Relaxed structures from a DFT study of Ta at the coincidence interface of Rh(111) with Ta-terminated WC-type TaN(0001)

They can include metastable forms and reference structures, such as a clean host or a free molecule. Learned potentials proposed many of the starting structures, and made any amorphous part.

A periodic cell (N39Rh95Ta53), relaxed in r2SCAN with the first 42 atoms held:
187
Lattice="10.7495 0 0 -5.3747 9.3093 0 -5.3747 3.1031 24.1894" pbc="T T T"
Rh 2.995 0.157 0.047
Rh 0.379 0.377 0.047
Rh -3.879 7.311 0.047
N 0.799 2.875 20.367
N 3.673 3.554 20.371
N -4.192 4.278 20.402
N -1.276 5.026 20.371
N 1.623 5.718 20.35
N -6.252 6.426 20.367
N -3.349 7.147 20.393
N -0.427 7.853 20.367
N 2.473 8.575 20.371
N -5.403 9.31 20.393
N -2.502 10.007 20.393
N 0.404 10.711 20.402
N -7.465 11.475 20.402
Ta 0.372 4.586 21.834
Ta 3.23 5.201 21.834
Ta 1.268 7.368 21.834
Ta -3.751 8.821 21.839
Ta 5.277 3.033 21.867
Ta -2.529 3.896 21.867
Ta -4.65 5.93 21.858
Ta -1.665 6.715 21.858
Ta -6.618 8.068 21.858
Ta -0.798 9.489 21.858
Ta -8.628 10.225 21.867
Ta -5.806 11.045 21.858
Ta -2.97 11.681 21.858
Rh 0.361 3.271 24.041
Rh 3.103 3.512 24.026
Rh -1.027 5.54 24.026
Rh 1.623 5.718 23.971
Rh -6.376 5.848 24.041
Rh 0.135 8.035 24.041
Rh -7.955 8.103 24.026
Rh -5.049 8.054 24.039
Rh -2.438 8.081 24.039
Rh -3.767 10.329 24.039
Rh -3.614 5.725 24.094
Rh -6.501 10.251 24.094
Rh -1.139 10.488 24.094
Rh 5.685 1.817 2.126
Rh 8.35 1.877 2.126
Rh 4.304 4.124 2.132
Rh -1.096 4.196 2.134
Rh 1.636 4.167 2.121
Rh 6.966 4.154 2.127
Rh 0.275 6.484 2.12
Rh 2.963 6.505 2.122
Rh 1.666 8.837 2.132
Rh 3.002 1.797 2.164
Rh 0.291 1.9 2.172
Rh -2.461 6.487 2.166
Rh 5.598 6.473 2.172
Rh -3.75 8.823 2.244
Rh -1.015 8.783 2.173
Rh 4.333 8.873 2.164
Rh -1.071 1.094 4.314
Rh 4.339 1.057 4.313
Rh 7.013 1.059 4.321
Rh -2.409 3.408 4.322
Rh 0.285 3.413 4.338
Rh 2.96 3.388 4.338
Rh 5.643 3.382 4.322
Rh -3.772 5.699 4.314
Rh -1.062 5.728 4.339
Rh 1.624 5.719 4.323
Rh 4.291 5.711 4.338
Rh 0.297 8.032 4.338
Rh 2.974 8.043 4.338
Rh 1.626 1.075 4.372
Rh -5.104 8.044 4.372
Rh -2.4 8.04 4.372
Rh -1.068 2.609 6.509
Rh 1.603 2.629 6.543
Rh 4.292 2.625 6.507
Rh 6.998 2.616 6.49
Rh 5.663 4.944 6.509
Rh -2.392 4.957 6.506
Rh 4.307 7.247 6.542
Rh -3.741 7.279 6.543
Rh -1.043 7.282 6.542
Rh -5.096 9.585 6.543
Rh -2.42 9.605 6.544
Rh 0.275 9.606 6.509
Rh 2.969 9.579 6.506
Rh 0.284 4.949 6.553
Rh 2.961 4.945 6.552
Rh 1.624 7.266 6.552
Rh 0.251 1.8 8.732
Rh 8.33 1.787 8.655
Rh 2.925 1.858 8.717
Rh 5.611 1.879 8.655
Rh -1.039 4.146 8.713
Rh -3.698 4.186 8.655
Rh 4.318 4.202 8.714
Rh -2.373 6.523 8.716
Rh 5.704 6.493 8.73
Rh 1.591 8.814 8.714
Rh 4.317 8.78 8.716
Rh -1.087 8.867 8.731
Rh 1.623 4.163 8.765
Rh 0.275 6.499 8.765
Rh 2.971 6.5 8.764
Ta -3.752 8.823 8.765
Rh -2.365 3.29 10.815
Rh 5.725 3.482 10.818
Rh 1.513 10.393 10.816
Rh 0.34 3.321 11.021
Rh 3.052 3.512 11.034
Rh -1.001 5.588 11.035
Rh -3.613 5.692 10.967
Rh 4.341 5.808 11.02
Rh -5.08 8.015 11.028
Rh 0.189 8.034 11.021
Rh -2.387 8.077 11.028
Rh 2.821 8.062 11.035
Rh -6.532 10.271 10.968
Rh -3.786 10.377 11.03
Rh -1.105 10.509 10.968
Rh 1.624 5.72 11.117
Ta -0.438 1.732 13.21
Ta 2.416 2.38 13.221
Ta 5.287 3.035 13.197
Ta -2.533 3.888 13.197
Ta 0.372 4.582 13.247
Ta 3.234 5.203 13.247
Ta -4.644 5.925 13.209
Ta -1.666 6.702 13.221
Ta 1.265 7.37 13.247
Ta 4.119 8.073 13.221
Ta -3.753 8.821 13.208
Ta -0.801 9.496 13.209
Ta 2.114 10.232 13.197
N -2.088 2.162 14.669
N 0.801 2.875 14.702
N 3.675 3.553 14.7
N -4.191 4.282 14.67
N -1.277 5.024 14.7
N 1.623 5.719 14.725
N 4.497 6.428 14.702
N -3.351 7.148 14.669
N -0.428 7.852 14.702
N 2.473 8.577 14.7
N -5.401 9.312 14.669
N -2.502 10.005 14.669
N 0.4 10.71 14.67
Ta 2.453 2.37 16.099
Ta 5.344 3.083 16.092
Ta -2.519 3.813 16.091
Ta 0.379 4.529 16.11
Ta 3.275 5.235 16.11
Ta -4.587 5.954 16.095
Ta -1.691 6.674 16.099
Ta 1.215 7.39 16.11
Ta -6.641 8.111 16.099
Ta -3.751 8.821 16.088
Ta -0.85 9.531 16.095
Ta 2.045 10.258 16.091
Ta -5.817 10.979 16.095
N 0.797 2.853 17.535
N 3.694 3.558 17.536
N -4.171 4.282 17.534
N -1.283 5.005 17.535
N 1.623 5.718 17.537
N -6.231 6.435 17.535
N -3.345 7.15 17.533
N -0.445 7.867 17.535
N 2.458 8.592 17.535
N -5.402 9.305 17.533
N -2.507 10.009 17.533
N 0.389 10.728 17.534
N -7.473 11.454 17.534
Ta 5.344 3.083 18.978
Ta -2.519 3.814 18.978
Ta 0.378 4.529 18.965
Ta 3.275 5.235 18.965
Ta -4.587 5.953 18.974
Ta -1.691 6.674 18.972
Ta 1.216 7.39 18.965
Ta -6.641 8.11 18.972
Ta -3.752 8.821 18.972
Ta -0.85 9.531 18.974
Ta -8.704 10.258 18.978
Ta -5.817 10.979 18.973
Ta -2.922 11.679 18.972

A periodic cell (N39Rh95Ta53), relaxed in r2SCAN with the first 42 atoms held:
187
Lattice="10.7495 0 0 -5.3747 9.3093 0 -5.3747 3.1031 24.1894" pbc="T T T"
Rh 2.995 0.157 0.047
Rh 0.379 0.377 0.047
Rh -3.879 7.311 0.047
N 0.799 2.875 20.367
N 3.673 3.554 20.371
N -4.192 4.278 20.402
N -1.276 5.026 20.371
N 1.623 5.718 20.35
N -6.252 6.426 20.367
N -3.349 7.147 20.393
N -0.427 7.853 20.367
N 2.473 8.575 20.371
N -5.403 9.31 20.393
N -2.502 10.007 20.393
N 0.404 10.711 20.402
N -7.465 11.475 20.402
Ta 0.372 4.586 21.834
Ta 3.23 5.201 21.834
Ta 1.268 7.368 21.834
Ta -3.751 8.821 21.839
Ta 5.277 3.033 21.867
Ta -2.529 3.896 21.867
Ta -4.65 5.93 21.858
Ta -1.665 6.715 21.858
Ta -6.618 8.068 21.858
Ta -0.798 9.489 21.858
Ta -8.628 10.225 21.867
Ta -5.806 11.045 21.858
Ta -2.97 11.681 21.858
Rh 0.361 3.271 24.041
Rh 3.103 3.512 24.026
Rh -1.027 5.54 24.026
Rh 1.623 5.718 23.971
Rh -6.376 5.848 24.041
Rh 0.135 8.035 24.041
Rh -7.955 8.103 24.026
Rh -5.049 8.054 24.039
Rh -2.438 8.081 24.039
Rh -3.767 10.329 24.039
Rh -3.614 5.725 24.094
Rh -6.501 10.251 24.094
Rh -1.139 10.488 24.094
Rh 5.684 1.819 2.132
Rh 8.346 1.879 2.132
Rh 4.308 4.123 2.132
Rh -1.1 4.196 2.128
Rh 1.639 4.167 2.117
Rh 6.965 4.154 2.133
Rh 0.274 6.486 2.124
Rh 2.965 6.506 2.119
Rh 1.665 8.843 2.127
Rh 3.007 1.799 2.167
Rh 0.288 1.901 2.168
Rh -2.463 6.484 2.166
Rh 5.602 6.471 2.177
Rh -3.749 8.821 2.237
Rh -1.016 8.788 2.174
Rh 4.331 8.875 2.164
Rh 4.322 1.049 4.346
Rh -1.055 1.084 4.342
Rh 7.012 1.058 4.325
Rh -2.405 3.411 4.327
Rh 0.285 3.405 4.308
Rh 2.957 3.394 4.339
Rh 5.642 3.386 4.326
Rh -3.767 5.72 4.349
Rh -1.057 5.729 4.336
Rh 1.623 5.721 4.321
Rh 4.286 5.714 4.339
Rh -2.413 8.046 4.346
Rh 0.301 8.032 4.334
Rh 2.983 8.052 4.308
Rh 1.625 1.076 4.37
Rh -5.106 8.046 4.373
Rh -1.062 2.615 6.508
Rh 1.601 2.633 6.536
Rh 4.288 2.631 6.516
Rh 7.002 2.617 6.489
Rh 5.657 4.949 6.518
Rh -2.382 4.953 6.514
Rh -3.739 7.272 6.536
Rh -1.037 7.28 6.545
Rh 1.62 7.264 6.547
Rh 4.301 7.254 6.537
Rh -5.106 9.592 6.542
Rh -2.415 9.606 6.532
Rh 0.28 9.602 6.514
Rh 2.963 9.571 6.506
Rh 2.954 4.949 6.551
Rh 0.289 4.957 6.554
Rh 0.253 1.805 8.731
Rh 8.328 1.791 8.657
Rh 2.932 1.854 8.716
Rh 5.616 1.882 8.655
Rh -1.04 4.144 8.717
Rh -3.698 4.184 8.658
Rh 4.319 4.207 8.713
Rh -2.369 6.516 8.713
Rh 5.698 6.496 8.734
Rh -3.751 8.82 8.72
Rh 1.573 8.815 8.717
Rh 4.307 8.781 8.712
Rh -1.092 8.873 8.729
Rh 1.628 4.167 8.771
Ta 0.274 6.492 8.784
Rh 2.957 6.499 8.772
Rh -2.369 3.282 10.829
Rh 5.726 3.485 10.817
Rh 1.51 10.405 10.826
Rh 0.351 3.314 11.032
Rh 3.067 3.52 11.04
Rh -1.016 5.552 11.047
Rh -3.61 5.688 10.97
Rh 4.345 5.821 11.03
Rh -5.058 8.02 11.008
Rh -2.397 8.082 11.019
Rh 0.186 8.065 11.013
Rh 2.807 8.067 11.04
Rh -6.536 10.268 10.96
Rh -3.785 10.356 11.007
Rh -1.106 10.512 10.969
Rh 1.645 5.709 11.114
Ta -0.434 1.731 13.205
Ta 2.406 2.368 13.211
Ta 5.286 3.035 13.198
Ta -2.531 3.889 13.202
Ta -4.641 5.929 13.208
Ta -1.668 6.729 13.216
Ta 1.269 7.366 13.25
Ta -6.613 8.069 13.21
Ta -3.752 8.823 13.206
Ta -0.807 9.499 13.214
Ta 2.119 10.223 13.199
Ta 0.368 4.586 13.252
Ta 3.239 5.194 13.251
N -2.086 2.162 14.668
N 0.801 2.872 14.701
N 3.676 3.552 14.701
N -4.19 4.282 14.669
N -1.275 5.024 14.701
N 1.624 5.718 14.727
N 4.5 6.427 14.702
N -3.349 7.149 14.668
N -0.428 7.853 14.705
N 2.473 8.574 14.698
N -5.4 9.309 14.668
N -2.503 10.007 14.67
N 0.4 10.71 14.668
Ta 2.453 2.37 16.098
Ta 5.345 3.083 16.092
Ta -2.517 3.813 16.092
Ta 0.379 4.528 16.11
Ta 3.276 5.235 16.11
Ta -4.586 5.954 16.095
Ta -1.69 6.674 16.099
Ta 1.216 7.39 16.11
Ta -6.641 8.109 16.097
Ta -3.751 8.821 16.089
Ta -0.849 9.532 16.096
Ta 2.045 10.257 16.091
Ta -5.816 10.977 16.094
N 0.797 2.852 17.535
N 3.695 3.558 17.536
N -4.17 4.282 17.535
N -1.282 5.004 17.536
N 1.624 5.718 17.538
N -6.231 6.435 17.535
N -3.344 7.15 17.533
N -0.444 7.867 17.536
N 2.459 8.591 17.535
N -5.402 9.304 17.532
N -2.507 10.009 17.533
N 0.39 10.728 17.535
N -7.472 11.454 17.534
Ta 5.344 3.083 18.978
Ta -2.519 3.813 18.978
Ta 0.379 4.529 18.965
Ta 3.276 5.235 18.965
Ta -4.587 5.953 18.973
Ta -1.691 6.674 18.972
Ta 1.216 7.39 18.965
Ta -6.641 8.11 18.971
Ta -3.751 8.821 18.972
Ta -0.85 9.531 18.974
Ta -8.704 10.257 18.978
Ta -5.817 10.978 18.973
Ta -2.922 11.679 18.972

A periodic cell (N39Rh95Ta53), relaxed in r2SCAN with the first 42 atoms held:
187
Lattice="10.7495 0 0 -5.3747 9.3093 0 -5.3747 3.1031 24.1894" pbc="T T T"
Rh 2.995 0.157 0.047
Rh 0.379 0.377 0.047
Rh -3.879 7.311 0.047
N 0.799 2.875 20.367
N 3.673 3.554 20.371
N -4.192 4.278 20.402
N -1.276 5.026 20.371
N 1.623 5.718 20.35
N -6.252 6.426 20.367
N -3.349 7.147 20.393
N -0.427 7.853 20.367
N 2.473 8.575 20.371
N -5.403 9.31 20.393
N -2.502 10.007 20.393
N 0.404 10.711 20.402
N -7.465 11.475 20.402
Ta 0.372 4.586 21.834
Ta 3.23 5.201 21.834
Ta 1.268 7.368 21.834
Ta -3.751 8.821 21.839
Ta 5.277 3.033 21.867
Ta -2.529 3.896 21.867
Ta -4.65 5.93 21.858
Ta -1.665 6.715 21.858
Ta -6.618 8.068 21.858
Ta -0.798 9.489 21.858
Ta -8.628 10.225 21.867
Ta -5.806 11.045 21.858
Ta -2.97 11.681 21.858
Rh 0.361 3.271 24.041
Rh 3.103 3.512 24.026
Rh -1.027 5.54 24.026
Rh 1.623 5.718 23.971
Rh -6.376 5.848 24.041
Rh 0.135 8.035 24.041
Rh -7.955 8.103 24.026
Rh -5.049 8.054 24.039
Rh -2.438 8.081 24.039
Rh -3.767 10.329 24.039
Rh -3.614 5.725 24.094
Rh -6.501 10.251 24.094
Rh -1.139 10.488 24.094
Rh 5.684 1.827 2.128
Rh 8.351 1.886 2.126
Rh 4.307 4.132 2.133
Rh -1.1 4.204 2.124
Rh 1.639 4.175 2.121
Rh 6.962 4.164 2.133
Rh 0.276 6.495 2.118
Rh 2.965 6.512 2.121
Rh 1.667 8.846 2.127
Rh 3.006 1.805 2.165
Rh 0.29 1.904 2.17
Rh -2.464 6.495 2.166
Rh 5.6 6.481 2.178
Rh -3.75 8.828 2.24
Rh -1.016 8.795 2.18
Rh 4.333 8.881 2.168
Rh -1.056 1.096 4.343
Rh 1.614 1.1 4.343
Rh 4.324 1.063 4.343
Rh 7.027 1.079 4.293
Rh -2.405 3.419 4.321
Rh 0.286 3.428 4.333
Rh 2.961 3.403 4.339
Rh 5.644 3.394 4.327
Rh -3.766 5.731 4.348
Rh -1.059 5.723 4.307
Rh 1.623 5.734 4.324
Rh 4.29 5.725 4.339
Rh 0.301 8.046 4.335
Rh 2.972 8.055 4.338
Rh -5.101 8.059 4.378
Rh -2.396 8.052 4.372
Rh -1.064 2.63 6.516
Rh 1.608 2.641 6.537
Rh 4.295 2.649 6.513
Rh 7 2.626 6.482
Rh -2.379 4.968 6.504
Rh 0.288 4.967 6.538
Rh 5.664 4.957 6.52
Rh -3.737 7.283 6.54
Rh -1.037 7.301 6.542
Rh 4.308 7.27 6.548
Rh -5.096 9.609 6.533
Rh -2.396 9.619 6.549
Rh 0.276 9.617 6.517
Rh 2.961 9.597 6.506
Rh 2.956 4.965 6.555
Rh 1.627 7.283 6.55
Rh 0.26 1.814 8.732
Rh 8.328 1.809 8.655
Rh 2.934 1.879 8.712
Rh 5.608 1.902 8.66
Rh -3.694 4.199 8.66
Rh -1.032 4.169 8.703
Rh 4.322 4.222 8.714
Rh -5.037 6.513 8.738
Rh -2.366 6.54 8.71
Rh -3.743 8.838 8.721
Rh 1.587 8.835 8.719
Rh 4.317 8.803 8.717
Rh 1.628 4.187 8.77
Rh 0.284 6.513 8.763
Rh 2.97 6.523 8.768
Ta -1.077 8.882 8.755
Rh -2.361 3.324 10.805
Rh 5.732 3.528 10.842
Rh 1.513 10.434 10.831
Rh 0.347 3.339 11.012
Rh 3.058 3.547 11.034
Rh -0.987 5.621 11.026
Rh -3.602 5.721 10.97
Rh 4.34 5.852 11.027
Rh -5.059 8.046 11.02
Rh -2.412 8.109 11.022
Rh 0.2 8.07 11.022
Rh 2.815 8.088 11.039
Rh -6.537 10.294 10.958
Rh -3.786 10.377 11.019
Rh -1.104 10.569 10.988
Rh 1.632 5.746 11.122
Ta -0.436 1.727 13.205
Ta 2.405 2.369 13.211
Ta 5.286 3.029 13.204
Ta -2.535 3.881 13.195
Ta 0.368 4.58 13.244
Ta 3.237 5.193 13.248
Ta -4.644 5.925 13.209
Ta -1.673 6.702 13.218
Ta 4.132 8.063 13.215
Ta -3.766 8.82 13.214
Ta -0.813 9.478 13.211
Ta 2.116 10.215 13.199
Ta 1.272 7.361 13.253
N -2.09 2.154 14.667
N 0.799 2.87 14.7
N 3.676 3.55 14.701
N -4.192 4.276 14.669
N -1.279 5.018 14.699
N 1.623 5.715 14.723
N 4.499 6.423 14.704
N -3.354 7.144 14.671
N -0.433 7.846 14.706
N 2.471 8.567 14.702
N -5.403 9.306 14.672
N -2.505 10.002 14.669
N 0.398 10.7 14.667
Ta 2.452 2.367 16.097
Ta 5.343 3.079 16.092
Ta -2.52 3.808 16.09
Ta 0.378 4.524 16.108
Ta 3.276 5.231 16.11
Ta -4.588 5.949 16.096
Ta -1.693 6.669 16.099
Ta 1.213 7.386 16.111
Ta -6.642 8.105 16.099
Ta -3.753 8.818 16.091
Ta -0.852 9.527 16.095
Ta 2.043 10.252 16.091
Ta -5.819 10.975 16.094
N 0.796 2.85 17.534
N 3.693 3.555 17.535
N -4.171 4.279 17.534
N -1.283 5.001 17.535
N 1.622 5.715 17.537
N -6.232 6.432 17.536
N -3.345 7.147 17.534
N -0.446 7.864 17.536
N 2.458 8.588 17.536
N -5.403 9.302 17.533
N -2.508 10.007 17.533
N 0.389 10.724 17.534
N -7.474 11.451 17.534
Ta 5.343 3.081 18.978
Ta -2.519 3.812 18.978
Ta 0.378 4.527 18.965
Ta 3.275 5.233 18.965
Ta -4.587 5.952 18.974
Ta -1.691 6.673 18.972
Ta 1.215 7.389 18.966
Ta -6.642 8.109 18.972
Ta -3.752 8.82 18.972
Ta -0.851 9.53 18.974
Ta -8.705 10.256 18.978
Ta -5.818 10.977 18.973
Ta -2.923 11.678 18.971

A periodic cell (N39Rh95Ta53), relaxed in r2SCAN with the first 42 atoms held:
187
Lattice="10.7495 0 0 -5.3747 9.3093 0 -5.3747 3.1031 24.1894" pbc="T T T"
Rh 2.995 0.157 0.047
Rh 0.379 0.377 0.047
Rh -3.879 7.311 0.047
N 0.799 2.875 20.367
N 3.673 3.554 20.371
N -4.192 4.278 20.402
N -1.276 5.026 20.371
N 1.623 5.718 20.35
N -6.252 6.426 20.367
N -3.349 7.147 20.393
N -0.427 7.853 20.367
N 2.473 8.575 20.371
N -5.403 9.31 20.393
N -2.502 10.007 20.393
N 0.404 10.711 20.402
N -7.465 11.475 20.402
Ta 0.372 4.586 21.834
Ta 3.23 5.201 21.834
Ta 1.268 7.368 21.834
Ta -3.751 8.821 21.839
Ta 5.277 3.033 21.867
Ta -2.529 3.896 21.867
Ta -4.65 5.93 21.858
Ta -1.665 6.715 21.858
Ta -6.618 8.068 21.858
Ta -0.798 9.489 21.858
Ta -8.628 10.225 21.867
Ta -5.806 11.045 21.858
Ta -2.97 11.681 21.858
Rh 0.361 3.271 24.041
Rh 3.103 3.512 24.026
Rh -1.027 5.54 24.026
Rh 1.623 5.718 23.971
Rh -6.376 5.848 24.041
Rh 0.135 8.035 24.041
Rh -7.955 8.103 24.026
Rh -5.049 8.054 24.039
Rh -2.438 8.081 24.039
Rh -3.767 10.329 24.039
Rh -3.614 5.725 24.094
Rh -6.501 10.251 24.094
Rh -1.139 10.488 24.094
Rh 5.68 1.818 2.128
Rh 8.345 1.876 2.132
Rh 4.3 4.127 2.127
Rh -1.105 4.196 2.127
Rh 1.632 4.17 2.119
Rh 6.96 4.155 2.124
Rh 0.271 6.489 2.121
Rh 2.959 6.509 2.122
Rh 1.662 8.842 2.132
Rh 2.999 1.799 2.172
Rh 0.284 1.898 2.171
Rh -2.467 6.49 2.163
Rh 5.594 6.478 2.177
Rh -3.759 8.827 2.239
Rh -1.019 8.79 2.175
Rh 4.325 8.877 2.169
Rh -1.063 1.088 4.347
Rh 4.312 1.055 4.344
Rh 7.001 1.063 4.327
Rh -2.417 3.413 4.323
Rh 0.263 3.429 4.304
Rh 2.95 3.395 4.335
Rh 5.647 3.395 4.293
Rh -3.776 5.72 4.34
Rh -1.067 5.73 4.336
Rh 1.615 5.722 4.324
Rh 4.28 5.713 4.339
Rh -2.407 8.023 4.343
Rh 0.287 8.037 4.34
Rh 2.962 8.044 4.338
Rh 1.619 1.081 4.372
Rh -5.111 8.049 4.377
Rh -1.072 2.623 6.506
Rh 4.278 2.634 6.514
Rh 6.984 2.625 6.481
Rh 5.649 4.945 6.506
Rh -2.396 4.958 6.514
Rh 0.276 4.951 6.54
Rh 2.947 4.956 6.549
Rh -3.747 7.277 6.534
Rh -1.058 7.291 6.539
Rh 4.3 7.252 6.549
Rh -5.113 9.596 6.538
Rh -2.418 9.624 6.542
Rh 0.269 9.613 6.517
Rh 2.952 9.585 6.516
Rh 1.604 2.631 6.556
Rh 1.609 7.267 6.556
Rh 0.236 1.804 8.726
Rh 8.311 1.794 8.662
Ta 2.915 1.873 8.742
Rh 5.607 1.892 8.66
Rh -1.048 4.146 8.706
Rh 4.306 4.212 8.709
Rh 7.034 4.187 8.655
Rh -2.385 6.53 8.711
Rh 5.694 6.501 8.738
Rh -3.762 8.836 8.722
Rh 1.571 8.825 8.718
Rh 4.306 8.791 8.717
Rh -1.098 8.88 8.735
Rh 1.617 4.174 8.765
Rh 0.258 6.507 8.77
Rh 2.954 6.511 8.767
Rh -2.383 3.296 10.812
Rh 5.708 3.499 10.831
Rh 1.492 10.402 10.837
Rh 0.331 3.315 11.023
Rh 3.041 3.547 11.034
Rh -1.007 5.585 11.023
Rh -3.622 5.703 10.954
Rh 4.326 5.837 11.026
Rh -5.072 8.028 11.024
Rh 0.164 8.038 11.036
Rh -2.415 8.105 11.016
Rh 2.797 8.075 11.032
Rh -6.554 10.276 10.973
Rh -3.819 10.352 11.017
Rh -1.122 10.525 10.985
Rh 1.614 5.733 11.12
Ta -0.432 1.729 13.21
Ta 2.414 2.361 13.213
Ta 5.288 3.033 13.206
Ta -2.531 3.889 13.195
Ta 0.369 4.584 13.243
Ta -4.642 5.924 13.206
Ta -1.669 6.711 13.207
Ta 1.275 7.372 13.25
Ta -6.614 8.069 13.211
Ta -3.747 8.812 13.215
Ta -0.793 9.482 13.218
Ta 2.113 10.225 13.204
Ta 3.237 5.202 13.25
N -2.085 2.16 14.668
N 0.803 2.872 14.699
N 3.68 3.551 14.701
N -4.188 4.28 14.67
N -1.274 5.022 14.697
N 1.626 5.717 14.724
N 4.502 6.426 14.702
N -3.348 7.147 14.669
N -0.428 7.853 14.702
N 2.474 8.575 14.703
N -5.4 9.306 14.67
N -2.5 10.002 14.672
N 0.404 10.706 14.674
Ta 2.454 2.369 16.097
Ta 5.346 3.082 16.094
Ta -2.516 3.812 16.09
Ta 0.381 4.527 16.107
Ta 3.278 5.233 16.11
Ta -4.585 5.952 16.095
Ta -1.689 6.672 16.097
Ta 1.217 7.389 16.11
Ta -6.64 8.108 16.098
Ta -3.75 8.82 16.091
Ta -0.849 9.53 16.098
Ta 2.047 10.256 16.094
Ta -5.815 10.977 16.094
N 0.798 2.852 17.534
N 3.695 3.557 17.536
N -4.169 4.281 17.534
N -1.281 5.003 17.534
N 1.624 5.717 17.537
N -6.23 6.434 17.535
N -3.343 7.148 17.533
N -0.444 7.865 17.535
N 2.46 8.59 17.536
N -5.401 9.303 17.533
N -2.507 10.009 17.534
N 0.391 10.726 17.536
N -7.471 11.454 17.535
Ta 5.344 3.083 18.979
Ta -2.518 3.813 18.978
Ta 0.379 4.528 18.965
Ta 3.276 5.234 18.965
Ta -4.586 5.953 18.973
Ta -1.69 6.673 18.971
Ta 1.216 7.39 18.965
Ta -6.641 8.109 18.972
Ta -3.751 8.82 18.973
Ta -0.85 9.531 18.974
Ta -8.704 10.257 18.979
Ta -5.817 10.978 18.973
Ta -2.922 11.679 18.972
